Formula; Case; Theory; Remark; Mean F-Si ICOHP (added F bonded to 1 Si) [eV]; Mean F-Si bond order ICOBI (added F bonded to 1 Si)
Si(110), with one H on each top Si atom, after adsorbing 1.6 HF per nm²; 1.25 nm² cell; r²SCAN+rVV10; "a rebuilt layer, which a real surface needn't reach; from a provisional projection"; -8.37; 0.67
Si0.5Ge0.5(100)-(2×1), with one H on each dimer atom, after replacing 6.5 H per nm² by F; surface area of 1.23 nm² per cell; r²SCAN+rVV10; "a rebuilt layer, which a real surface needn't reach; from a provisional projection; one random arrangement of the alloy"; -8.39; 0.67